Computed values

At the r2SCAN+rVV10 level, a polar orthorhombic Hf0.5Zr0.5O2(001) thin film (space group Pca2_1) with tungsten (001) top and bottom electrodes shorted together (8 cation planes thick, ordered alloy, bcc W strained to fit the film, abrupt single-domain model, polarization counted from cubic fluorite, at the interface that the polarization points away from) (remark: not checked against measurements; the electrode is strained by up to 5.2%) shows an areal density of O(film)–W(electrode) contacts of 15.1 per nm², a shortest distance from a film oxygen atom to an electrode tungsten atom of 2.04 angstrom, a mean contact distance between the film's oxygen and the electrode's tungsten atoms of 2.19 angstrom, an areal density of Hf(film)–W(electrode) contacts of 9.5 per nm², a shortest distance from a film hafnium atom to an electrode tungsten atom of 2.90 angstrom and a mean contact distance between the film's hafnium and the electrode's tungsten atoms of 3.52 angstrom.

According to r2SCAN+rVV10, a short-circuited W(110)/HfO2(001)/W(110) capacitor with a monoclinic (P21/c) film (8 cation planes thick, clamped to the polar phase's lattice, twofold axis a along the polar phase's long axis, bcc W strained to fit the film, abrupt single-domain model, at the wider of its two interfaces) (remark: not checked against measurements; the film reconstructed here) has an areal density of O(film)–W(electrode) contacts of 11.5 per nm², a shortest distance from a film oxygen atom to an electrode tungsten atom of 2.04 angstrom, a mean contact distance between the film's oxygen and the electrode's tungsten atoms of 2.16 angstrom, an areal density of Hf(film)–W(electrode) contacts of 30.6 per nm², a shortest distance from a film hafnium atom to an electrode tungsten atom of 2.80 angstrom and a mean contact distance between the film's hafnium and the electrode's tungsten atoms of 3.47 angstrom.